First-principles data

formula; system; theory; remark; log10 of the net rate per site in s⁻¹, ignoring competing reactions (150 °C); log10 of the net rate per site in s⁻¹, ignoring competing reactions (250 °C); log10 of the net rate per site in s⁻¹, ignoring competing reactions (350 °C)
a-SiO2 slab with 4.1 surface OH per nm²; "reaction Ru(tmm)(CO)3 → Ru(tmm)(CO)2* + CO (Ru(tmm)(CO)3 = tricarbonyl(trimethylenemethane)ruthenium) at a full inhibitor layer of (dimethylamino)trimethylsilane (bound by SiMe3(NMe2) + H* → SiC3H9* + C2H7N; 2.8 per nm²), supercell area 1.45 nm², p_gas = 10 Pa"; transition-state theory on optB88-vdW//r2SCAN+rVV10; "not checked against measurements; from a constrained structure, not a true saddle; one patch of a glass that a learned potential made; the final products' energy is unknown; the slab has a lower form; with estimated vibrations"; -33.5; -27.4; -23.3